We ran r²SCAN on SnPb5SiO8 (Imm2) (remark: doubtful: the cell and its end members may not have kept one structure) and found that its energy of mixing ΔE_mix (reference states: Sn6SiO8 and Pb6SiO8, both in space group F-43m) is -7.345 meV per atom.